Q: What does PBEsol give for the band of the symmetric Ge-H stretch of GeH3 bonded to Ge (2 modes per cell) at the reacting site after the step Ge2H6(g) → GeH3* + GeH3* (at the two atoms of one dimer (bare Ge and bare Ge)) on H/Si(001)-(2×1) (fully covered apart from the reacting sites) (2.4 nm² per periodic cell) (remark: not checked against measurements; the product may have lower forms; rough, from few k-points)?
A: The in-plane infrared intensity I<sub>x</sub> + I<sub>y</sub> per cell is 97 km/mol.

Task: estimate the rev-vdW-DF2 result for the band of the bend of OH bonded to Si (mixed with the Si-O stretch of OH bonded to Si; 6 modes per cell) at the reacting site after the step O-H* + MoOCl4 → O-MoOCl3* + HCl on α-cristobalite SiO<sub>2</sub>(101) surface with 4.9 single silanol groups per nm² (1.6 nm² per periodic cell) (remark: not checked against measurements; the product may have lower forms).
Answer: IR intensity per cell with the field normal to the surface 110 km/mol